Compound; Space group; Method; Remark; Magnetization M [Bohr magnetons per atom]
Ge2SbTe2; R3m; r²SCAN+D4; -; 0.00
BaCu2Sb2; I4/mmm; r²SCAN; -; 0.00
Cs13Fe4O17; P1; r²SCAN+U; the magnetic order is undecided; 0.32
M-yttrium tantalate; C2/c; r²SCANh; -; 0.00
Ho5Pd2Bi; I4/mcm; r²SCAN; 4f moments left out; 0.00
cesium metaphosphate; Pnma; r²SCAN; -; 0.00
MnFe2As3; P6_3/mmc; r²SCAN; -; 0.00
Cs3Er2Sb3; Pmmn; r²SCAN; 4f moments left out; 0.00
Ti5PtBi2; I4/mcm; PBE; -; 0.10
Y2CH2; P-3m1; r²SCAN; -; 0.00
CrSeI; F-43m; r²SCAN+rVV10; -; 1.00
Li2NiTiO4; I-4m2; r²SCAN+U; -; 0.00
Cs2NaTaTe4; I-42m; r²SCAN+rVV10; -; 0.00
Mg4NiS5; R-3m; r²SCAN; the magnetic order is undecided; 0.20
LiIrAl2; Fm-3m; PBE; -; 0.00
Sn5N2Se10; I-4; r²SCAN; -; 0.00
Sc2RhAl3; Cmcm; r²SCAN; -; 0.00
lithium tetraiodoindate; I-4; PBE; -; 0.00
Nb2O3; P4/m; r²SCAN; -; 0.00
TlBa2BiTe4; C2/m; r²SCAN; -; 0.00
Sm2MgCoO6; P2_1/c; r²SCAN+U; 4f moments left out; 0.00
PbCdF4; P4/mmm; r²SCAN; -; 0.00
Co2NiSi; Fm-3m; r²SCAN; -; 0.82
V4AlGeC2; P-6m2; r²SCAN; -; 0.00
CaCoO3; Pnma; r²SCAN; -; 0.20
LaOSe; I41/acd; r²SCAN+rVV10; -; 0.00
rubidium tetrafluoroaurate; I4/mcm; r²SCAN; -; 0.00
CsCrWN4; R-3m; r²SCAN; -; 0.14
NaLuHgF6; P-1; PBE0; -; 0.00
Rb2AlF5; P4/mmm; r²SCAN+rVV10; -; 0.00
BaWON2; Cmc2_1; r²SCAN; -; 0.00
europium telluride; F-43m; r²SCAN+rVV10; -; 3.50